Calculated properties

Formula  Space group  System  Functional  Remark  Result
Ba2Au  Fd-3m, #227  -  SevenNet-0 (machine-learned potential)  -  shear modulus (VRH average) 5.03 GPa; Young's modulus (Voigt–Reuss–Hill average) 13.61 GPa; C11 19.16 GPa; C12 13.44 GPa; C44 7.35 GPa; Poisson's ratio (Hill) 0.352
Mn3CrFe3Co4Si5  R3m, #160  -  MACE-MPA-0 (machine-learned potential)  -  shear modulus (VRH average) 105.8 GPa; Young's modulus (Voigt–Reuss–Hill average) 267.7 GPa; C11 361.8 GPa; C12 116.4 GPa; C13 90.36 GPa; C33 389.2 GPa
Ta2C (ditantalum carbide)  P-31m, #162  (10-11) surface plane, d_slab = 10.1 Å  DFT (r2SCAN)  -  surface energy per unit area 3.17 J/m2
Zn3STe2  Imm2, #44  (010) surface plane, d_slab = 12.4 Å  DFT (PBEsol)  -  E_vac − E_CBM 3.73 eV
MgMoFe4  F-43m, #216  tungsten substitutional on molybdenum, site fraction 1/4  PBEsol+DMFT  -  largest long-lived d-shell local moment in the paramagnetic state 1.062 μB; largest instantaneous d-shell magnetic moment 2.070 μB
MgCu2P2O8  C2, #5  neutral oxygen-site vacancy (site 3 of 4), periodic cell with 52 atoms  DFT (r2SCAN)  -  total spin magnetic moment of the cell 6 μB; maximum local spin moment 0.696 μB
CaTiF6 (calcium fluorotitanate)  C2/m, #12  (100) surface plane, d_slab = 4.1 Å  HSEsol  -  valence band maximum below the vacuum level 10.59 eV
Zn4CdIn3Ga4  I4mm, #107  -  hybrid DFT (HSE06)  -  calculated energy band gap 0.00 eV
CsVS2  C2/c, #15  (100) surface plane, d_slab = 10.2 Å  DFT-LDA  doubtful  spin polarisation in the vicinity of the Fermi level -40.35 %
MgTiN2  R-3m  (10-10) surface, 4.3 Å film  PET-OMat-S (machine-learned potential)  -  surface energy per unit area 2.53 J/m2
Y3Zn2Ga  P4/mmm, #123  (110) surface plane, d_slab = 7.5 Å  DFT (r2SCAN)  -  surface energy per unit area 1.14 J/m2
Rh2Pd7  P-31m  -  PET-MAD-S 1.6 (machine-learned potential)  without LO-TO splitting  highest optical phonon frequency at Γ 208 cm^-1
HfTa4Nb2C7  C2/m, #12  neutral tantalum antisite on the niobium site, 28-atom supercell, elemental reference states  r2SCAN-L  doubtful: it includes the strain energy of another functional's geometry  formation energy E_f -0.05 eV
La2CoPtGe4  Amm2, #38  (010) surface plane, d_slab = 4.3 Å  hybrid DFT (HSE06)  -  calculated energy band gap 0.00 eV
half-Heusler NbIrGe  F-43m, #216  neutral lithium interstitial, 24-atom supercell, elemental reference states  PET-OMat-S (machine-learned potential)  -  formation energy E_f -0.41 eV
AgTaCl6  R-3  neutral Cl interstitial, 32-atom cell  revM06  doubtful  calculated largest gap near EF 2.249 eV